First-principles data

We ran rev-vdW-DF2 on the reaction Ir(MeCp)(cod)* → Ir(MeCp)* + cod* on Ir(211) precovered with 1.1 (MeCp) per nm² (1.82 nm² cell, cod: 1,5-cyclooctadiene) (remark: DFT didn't follow the whole path) and found that its transition-state Ir–C bond length for the bond being broken is 2.79 Å, its magnitude of the imaginary vibrational wavenumber at the saddle point, slab kept rigid is 73 cm-1, its q$_{ads}$(TS), net Bader charge is -0.50 e and its zero-point vibrational energy correction to the forward reaction barrier is -0.13 eV.